Calculated properties

| formula | case | functional | remark | result |
|---|---|---|---|---|
| second intermediate in the aqueous cleavage of the Si-Si bond of SiF-Si across the dimer of a nine-atom cage cut from Si(100) and capped with H (a cluster model of silicon) by water | 3 further explicit waters, in pure water, associative path; at this point: with the bond broken and a new group on the center | B3LYP-D4/C-PCM | - | internuclear distance of the scissile Si–Si bond to the leaving group 3.971 angstrom; interatomic distance between Si and O in the new bond 1.665 angstrom; bond angle between the newly attached and departing groups 51 deg |
| Rh(111) slab with a single Sc-for-Rh substitution at 4.3 Å depth | - | rev-vdW-DF2 | this method missed its lab check on pure metals | E$_f$(Sc_Rh) with respect to solid Sc and Rh -1.99 eV |
| near-interface V_Ga for Si$_3$N$_4$ on polar-face Al$_{0.25}$Ga$_{0.75}$N | distance into Al$_{0.25}$Ga$_{0.75}$N from interface 1 of 3.2 Å, interface 1 being the metal-polar (0001) face of Al$_{0.25}$Ga$_{0.75}$N against Si$_3$N$_4$, neighbours 4 N | HSE06 | one site in one model | net spin moment, q = 0 3 μ_B; R$_{min}$(N-N) across the vacancy (charge 0) 3.43 angstrom; Hirshfeld spin on the main spin-bearing atom, N, q = 0 0.76 μ_B |
| theta-Al$_2$O$_3$ | Hf replacing Al adjacent to Si replacing Al, ground-state structure at each charge state q | DD-r2SCAN | the supercell may bias an open shell's anisotropy; not checked against measurements | lowest eigenvalue of the elastic dipole tensor in charge state -1, with the Fermi level at the VBM (positive for lattice expansion) 11.6 eV; intermediate principal value of the elastic dipole tensor (positive = expansive) for charge state -1, Fermi level at the VBM 17.5 eV; maximum eigenvalue of the elastic dipole tensor P$_{ij}$ for q = -1 and E$_F$ = E$_{VBM}$ (positive = expansive) 30.6 eV |